W$_2$Mo$_2$S$_7$Se (P3m1, trigonal), (0001)-plane biaxial strain: -0.75%
functional: r2SCAN+D3(BJ)
remark: without LO-TO splitting
highest-frequency Γ mode without LO–TO splitting: 476 1/cm